Calculated properties

Compound, Space group, System, Theory, Remark, Isotropic ⁴⁵Sc hyperfine coupling a [MHz], Axial ⁴⁵Sc hyperfine coupling b (A∥ = a + 2b) [MHz]
HZO, Pc, "Sc_{Hf}–V_{O} pair, polar orthorhombic phase, Hf and Zr in alternate (001) planes, charge +2, spin 1/2, on the O site with 2 Hf and 1 Zr at a mean 2.11 Å, about C1 symmetry, nucleus: Sc with 6 O at 2.05 to 2.24 Å, part of the defect, 2.24 Å from the atom with the most spin", PBEsol on HSE06 geometries, transition-metal guests' couplings missed their lab check, -6.46, 1.09
4H-silicon carbide, -, "Cl_{C}–Sc_{Si} pair, 4H polytype, charge +1, spin 1/2, on the quasi-cubic site of C and the quasi-cubic site of Si, about Cs symmetry, nucleus: Sc with 4 C at 2.06 to 2.36 Å and 1 Cl at 2.49 Å, part of the defect, 4.11 Å from the atom with the most spin", DD-PBE0 on HSE06 geometries, transition-metal guests' couplings missed their lab check, 0.34, 0.54